Calculated properties

With ωB97M-V/SMD//B3LYP-D4 with 12 explicit outer waters plus a DLPNO-CCSD(T) correction found without them, we obtain for the [TeO₂F₄]²⁻ + 2 H⁺ + 2 e⁻ ⇌ [TeOF₄]²⁻ + H₂O couple in water (remark: the method's mean absolute error on like measurements is 0.08 V) a standard reduction potential vs SHE of 1.10 V.

With rev-vdW-DF2, we obtain for the reaction HCHO* → CH2* + O* on Ru(0001) precovered with 1.9 chd per nm² (1.59 nm² cell, chd: 1,3-cyclohexadiene) (remark: this method missed its lab check on clean surfaces' barriers; the clean surface's cell may differ in width) an energy of the transition state less that on the clean surface, both relative to the gas of 0.00 eV.

With r²SCAN+rVV10, we obtain for a Ti atom (bonded to 4 O, and to 2 O of the surface) of intact adsorbed Ti(OMe)4 on amorphous HfO₂ with 6.7 OH groups/nm² (adsorbed at an areal density of 0.84/nm²) (remark: one small patch, and a learned potential made the glass; a bond of the surface opens) a shortest bond length Ti-O of 1.80 Å, a longest bond length Ti-O of 1.98 Å, a shortest bond length Ti-O (to the surface) of 2.02 Å, a longest bond length Ti-O (to the surface) of 2.04 Å and a height above the adsorbate-free surface's top heavy atom of -0.8 Å.

With LAK on r²SCAN geometries, we obtain for the metal with the most spin at an O vacancy (charge +1) in amorphous oxide with a metal composition of In:Ga:Zn = 1:3:2 (remark: not checked against measurements; a learned potential made the glass; the isotropic part lacks core polarization; such forms are almost never the stable ones; some sites may ionize in a larger cell) an isotropic ⁶⁹Ga hyperfine coupling (mean over 26 sites where that is Ga) of 1693 MHz, an isotropic ⁶⁹Ga hyperfine coupling (lowest of 26 sites where that is Ga) of 656 MHz, an isotropic ⁶⁹Ga hyperfine coupling (highest of 26 sites where that is Ga) of 3053 MHz and a scatter (1σ) of the isotropic ⁶⁹Ga hyperfine coupling (over 26 sites where that is Ga) of 746 MHz.

With DD-PBE0 on HSE06 geometries, we obtain for Te on O's site in monoclinic ZrO2 (P21/c) (charge -1, spin 1/2, on the O site with 3 Zr at a mean 2.09 Å, about C1 symmetry, nucleus: Zr with 7 O at 2.04 to 2.39 Å and 1 Te at 3.41 Å, 4.12 Å from the atom with the most spin) a net spin on the atom (in its Voronoi cell) of 0.025 electrons.

Calculations on P at the grain boundary of a Σ7 (321)[1̄11] symmetric tilt bicrystal of fcc Ir (sitting substitutionally on Ir positions, solute excess counted as 3.62 solute atoms per nm²) with PBEsol + Landauer transport (remark: the same calculation in r2SCAN missed its lab check on pure metals' clean boundaries; the solute changed the boundary's structure; may not be converged) yield a specific resistance added to the clean boundary's of 0.049 fΩ m², a specific resistance of 0.772 fΩ m², a mean electron reflection probability of 60.9 % and a Landauer conductance per area of 0.7883 ×10¹⁵ S/m².

With HSE06 on r²SCAN geometries, we obtain for an H atom (nearest O at 0.966 and 2.48 Å; its O has Ga at 1.94 Å (which has 6 O), In at 2.28 Å (6 O)) at an O vacancy with one H 3.0 Å away (charge 0; as a hydroxyl; the missing O was bonded to 1 In and 2 Ga; the metals nearest to the vacant site are Ga at 1.4 Å, In at 1.7 Å, Ga at 1.7 Å, Ga at 3.3 Å and Ga at 3.4 Å) in amorphous oxide with a metal composition of In:Ga:Zn = 1:4:1 (remark: a learned potential made the glass; it may ionize in a larger cell) a net s spin on the atom (in its PAW sphere) of 0.000 electrons.

With rev-vdW-DF2//r²SCAN+rVV10, we obtain for the reaction B-O-H* + SiCl4 → B-O-SiCl3* + HCl (next cycle's ligand exchange; following O-H* + BCl3 → O-BCl2* + HCl and then O-BCl2* + H2O → O-BCl(OH)* + HCl and then O-BCl(OH)* + H2O → O-B(OH)2* + HCl; the grafted B is bonded to one O of the surface) on α-cristobalite SiO2(101) with 4.9 single silanols per nm² (1.63 nm² cell) (remark: not checked against measurements) an adsorption energy before reaction (negative if bound) of -0.41 eV, a reaction energy (from the separated reactants to the separated products) of -0.06 eV, a reaction energy (from the separated reactants to the separated products, at the best site found) of -0.19 eV, a reaction energy (from the separated reactants to the adsorbed products, before desorption) of -0.47 eV and a desorption energy of the gaseous product of 0.41 eV.

Calculations on Si-terminated TaSi₂(101̄2) with 7.9 Br per nm² preadsorbed plus a further adsorbed Br atom (in-plane cell area 1.53 nm²) with r²SCAN+rVV10//rev-vdW-DF2 (remark: the same calculation in rev-vdW-DF2 missed its lab check on clean surfaces; the surface itself rearranges; the layer rearranges into a higher form than its reference, and a lower one may exist; an adsorbed state may be short-lived; the layer has a lower arrangement that the search missed; may include a further rebuilding of the surface) yield an adsorption energy (negative if bound) of -1.68 eV and a change in adsorption energy from the clean surface (positive if weaker) of 1.60 eV.

With r²SCAN+rVV10, we obtain for vacancy-compensated La-doped Pca2₁ ZrO₂, La on 6.25% of cation sites and vacancies on 1.56% of O sites (epitaxially strained to the (001) plane of the polar phase at +1% biaxial strain, in its own lowest-energy orientation, single Zr₃₀La₂O₆₃ SQS) (remark: not checked against measurements) a shortest edge of the pseudocubic cell of 5.065 Å, a middle edge of the pseudocubic cell of 5.137 Å and a longest edge of the pseudocubic cell of 5.353 Å.

Calculations on vacancy-assisted Zr migration in RuAl (#221) (on the Al sublattice, in a pair with one Al vacancy) with optB86b-vdW on r²SCAN geometries (remark: the same calculation in r2SCAN missed its lab check; a structure wasn't relaxed in its final electronic state; an upper bound; the vacancy wasn't relaxed in its final electronic state) yield an activation energy of diffusion at a fixed vacancy concentration of 2.96 eV.

Calculations on a B-on-Ga substitution (BGa) in Ga₇AlAs₈ (#216) (ordered-alloy cell, site 4a, As coordination number 4, mean interatomic distance to these As atoms 2.46 Å) with DD-RSH-CAM yield an only stable charge of 0.00 e.